B at the Σ11 (113)[1-10] STGB in fcc Cu, solute coverage 1.18 atoms/nm²; PBEsol (remark: the same calculation in r2SCAN missed its lab check); E_seg at the most stable site (reference: most stable site in bulk Cu, negative = bound) -1.23 eV